Formula	Space group	Method	Result
Rb₃PuF₆	C2	DFT-r2SCAN	abs(m_spin) on Pu (SOC) 4.21 μB; net spin magnetisation including spin-orbit coupling 4.86 μB per formula unit
CsCaNpCl6	P-31c	r2SCAN+U	abs(m_spin) on Np (SOC) 3.57 μB; net spin magnetisation including spin-orbit coupling 3.88 μB per formula unit
NaNpI6	R-3	r2SCAN+rVV10	abs(m_spin) on Np (SOC) 2.62 μB
Ba₄MnSn₃O₁₂	Im3̄m	r2SCAN+U	abs(m_spin) on Mn (SOC) 2.73 μB; net spin magnetisation including spin-orbit coupling 3.00 μB per formula unit
Rb3PaU2O9	P-3m1	DFT-r2SCAN	abs(m_spin) on U (SOC) 0.86 μB
BaV2SbO8	P-3	r2SCAN+U	abs(m_spin) on V (SOC) 0.21 μB; net spin magnetisation including spin-orbit coupling 0.85 μB per formula unit
SrAcOsO6	P-31c	DFT-r2SCAN	abs(m_spin) on Os (SOC) 0.42 μB; net spin magnetisation including spin-orbit coupling 0.92 μB per formula unit
FeCm3O6	Cmc21	r2SCAN+U	abs(m_spin) on Fe (SOC) 3.70 μB; magnitude of the Cm spin magnetic moment with spin-orbit coupling 6.14 μB
cubic perovskite KUO₃	-	r2SCAN+U	abs(m_spin) on U (SOC) 0.87 μB
FePd₉Bi₂	P4/mmm	DFT-r2SCAN	abs(m_spin) on Fe (SOC) 3.63 μB; net spin magnetisation including spin-orbit coupling 4.39 μB per formula unit
CuAm₂(SO₄)₂(TeO₃)₂	P1̄	DFT-r2SCAN	abs(m_spin) on Cu (SOC) 0.68 μB; abs(m_spin) on Am (SOC) 5.30 μB; net spin magnetisation including spin-orbit coupling 10.69 μB per formula unit
AuF₄	Fdd2	DFT-r2SCAN	abs(m_spin) on Au (SOC) 0.34 μB
BiCu₂Br₆	C2/m	r2SCAN+rVV10	abs(m_spin) on Cu (SOC) 0.30 μB; net spin magnetisation including spin-orbit coupling 0.98 μB per formula unit
Rb2UNpN4	P2/m	DFT-r2SCAN	abs(m_spin) on U (SOC) 0.46 μB; abs(m_spin) on Np (SOC) 2.12 μB; net spin magnetisation including spin-orbit coupling 2.77 μB per formula unit
Ba₂Cu₂IrO₆	C2/m	r2SCAN+U	abs(m_spin) on Ir (SOC) 0.84 μB; abs(m_spin) on O (SOC) 0.12 μB
Na2SrNpCl8	P2/m	r2SCAN+rVV10	abs(m_spin) on Np (SOC) 2.72 μB; net spin magnetisation including spin-orbit coupling 2.87 μB per formula unit
YbHf2Ir3	P4/mmm	DFT-r2SCAN	abs(m_spin) on Yb (SOC) 0.21 μB
LiBiMnBr₆	P3̄1c	r2SCAN+U+rVV10	abs(m_spin) on Mn (SOC) 4.56 μB
Na₄PuMo₄O₁₆	I4₁/a	DFT-r2SCAN	abs(m_spin) on Pu (SOC) 3.42 μB
Rb3Li2UCl9	P-3m1	r2SCAN+U	abs(m_spin) on U (SOC) 1.77 μB; net spin magnetisation including spin-orbit coupling 1.90 μB per formula unit
Cs₂PuCl₄F₂	C2/m	r2SCAN+rVV10	abs(m_spin) on Pu (SOC) 3.27 μB; net spin magnetisation including spin-orbit coupling 3.84 μB per formula unit
RbMnAcBr₆	P3̄1c	r2SCAN+U+rVV10	abs(m_spin) on Mn (SOC) 4.58 μB
Hf2Co2Ni5	C2/m	DFT-r2SCAN	abs(m_spin) on Co (SOC) 1.61 μB
FePdAu	I4mm	DFT-r2SCAN	abs(m_spin) on Fe (SOC) 3.31 μB; abs(m_spin) on Pd (SOC) 0.29 μB; net spin magnetisation including spin-orbit coupling 3.54 μB per formula unit